DFT results

Crystal & Case & Functional & Remark & Result \\
\hline
hydroxylated monoclinic ZrO2(001), with 7.5 bridging OH per nm² & reaction O-H* + Zr(NEtMe)4 → O-Zr(NEtMe)3* + HNEtMe (first ligand exchange), 1.07 nm² cell & rev-vdW-DF2//r²SCAN+rVV10 & r2SCAN+rVV10 missed its lab check on barriers; crowded by its periodic images & activation energy from the adsorbed state 0.02 eV; TS energy vs. separated reactants -1.81 eV; reverse barrier height with respect to the products in their adsorbed state 0.29 eV \\
amorphous HfO₂ film surface with an areal OH density of 6.7/nm² & reaction O-H* + HfCp(NMe2)3 → O-Hf(C5H5)(NMe2)2* + HNMe2 (HfCp(NMe2)3 = (cyclopentadienyl)tris(dimethylamido)hafnium), 1.19 nm² cell & rev-vdW-DF2//r²SCAN+rVV10 & r2SCAN+rVV10 missed its lab check on barriers; a lower path may exist; includes a rearrangement of the surface; one patch of a glass that a learned potential made & activation barrier from the adsorbed state 0.02 eV \\
amorphous SiOCN with 11% H (modelled as Si40O40N18C10H14) & reaction Si-C + H2 → Si-H + H-C of one molecule with one Si-C bond, at the bond with the lowest transition state found & r²SCAN on r²SCAN+rVV10 geometries & barely checked against measurements; the glass is a bond-switching model; probably about 0.2 eV too low, to judge by coupled cluster on molecules & barrier height from the molecule's lowest-energy configuration adjacent to the bond 1.79 eV \\
amorphous Ta₂O₅ film surface with an areal OH density of 4.7/nm² & reaction OH* + EtOH → OEt* + H2O (EtOH = ethanol), 1.27 nm² cell & HSE06-D3(BJ)//r²SCAN+rVV10 & r2SCAN+rVV10 missed its lab check on barriers; one patch of a glass that a learned potential made; the slab has a lower form & activation barrier from the adsorbed state 0.74 eV; apparent activation energy relative to the separated reactants -0.41 eV \\
α-quartz SiO₂(0001) slab terminated with 9.7 fluorine atoms per nm² & etch step (*O)2SiF2 + CHF3(g) → (*O)SiF3 + *OCHF2 (CHF3 breaking the Si-O back bond), 1.44 nm² cell & HSE06-D3(BJ)//r²SCAN+rVV10 & r2SCAN+rVV10 missed its lab check on barriers & activation energy from the adsorbed state 3.25 eV; ETS (relative to separated reactants) 3.11 eV; reverse activation energy 1.71 eV; overall reaction barrier, taken as the greatest climb from any state to one after it 3.25 eV \\
Si₀.₅Ge₀.₅(100)-(2×1) with one Cl per dimer atom & etch step (*Si)2GeCl2 → the surface without it + GeCl2(g) (GeCl2 leaving; once the site has reacted with 1 Cl2), at a site where one Ge atom starts bonded to Cl at 2.14, Cl at 2.24, Si at 2.37, Si at 2.46 Å, 1.22 nm² cell & r²SCAN+rVV10 & this method missed its lab check on barriers; a lower path may exist; includes the strain of a crowded layer; one random arrangement of the alloy & reaction barrier 1.40 eV; energy barrier of the back reaction from the adsorbed products 0.59 eV \\
NH₂/NH-terminated amorphous Si₃N₄ (4.3 NH₂/nm², 4.3 NH/nm²) & reaction N-H* + HfCl4 → N-HfCl3* + HCl, 1.16 nm² cell & rev-vdW-DF2//r²SCAN+rVV10 & r2SCAN+rVV10 missed its lab check on barriers; its edge-sharing tetrahedra may be unusually reactive; one patch of a glass that a learned potential made; the slab has a lower form & activation barrier from the adsorbed state 0.77 eV; apparent activation energy relative to the separated reactants -1.07 eV \\
non-crystalline GeO₂ & reaction Ge-O + H2O → Ge-OH + H-O of one molecule with one Ge-O bond, at one 1.75 Å bond picked as typical, with the attacked Ge bonded to 4 O, and the leaving O to 2 Ge at an angle of 122° to the bond & r²SCAN+rVV10 & barely checked against measurements; a learned potential made the glass; other bonds change too; probably about 0.2 eV too low, to judge by coupled cluster on molecules; includes the molecule's move from another atom, where it may react more easily; the attacked bond doesn't fully break & barrier height from the molecule's lowest-energy configuration adjacent to the bond 1.36 eV \\